First-principles data

Task: estimate the DFT (r2SCAN) result for a Ga atom (bonded to 5 O at 1.86 to 2.12 Å) in amorphous InGaZnO4 (defect-free, quenched sample 8) (remark: such values missed their lab check; a learned potential made the glass).
Answer: ⁷¹Ga quadrupolar coupling constant C_Q -18.8 MHz and EFG tensor asymmetry 0.50